Simulation summary

Crystal & Space group & Method & Result \\
\hline
cubic Sc$_2$CoRu & Fm$\bar{3}$m & r²SCAN & electrons per atom (filled shells, Sc 3d) 1.9; band centre from the Fermi level (filled shells, Sc 3d) -1.83 eV; electrons per atom (filled shells, Co 3d) 7.9; band centre from the Fermi level (filled shells, Co 3d) -1.69 eV; electrons per atom (filled shells, Ru 4d) 7.6; band centre from the Fermi level (filled shells, Ru 4d) -1.91 eV \\
Sc3CrAl3Si2 & P-62m & r²SCAN & electrons per atom (filled shells, Si 3p) 3.2; band centre from the Fermi level (filled shells, Si 3p) -3.33 eV \\
TaNbV2Ni2 & Amm2 & r²SCAN & electrons per atom (filled shells, Ni 3d) 8.7; band centre from the Fermi level (filled shells, Ni 3d) -2.56 eV \\
rhombohedral Ba$_2$Mg$_{16}$Ga & R3m & r²SCAN & electrons per atom (filled shells, Ba 5p) 6.0; band centre from the Fermi level (filled shells, Ba 5p) -13.73 eV; electrons per atom (filled shells, Ga 4s) 1.8; band centre from the Fermi level (filled shells, Ga 4s) -5.70 eV; electrons per atom (filled shells, Ga 4p) 3.6; band centre from the Fermi level (filled shells, Ga 4p) -1.94 eV \\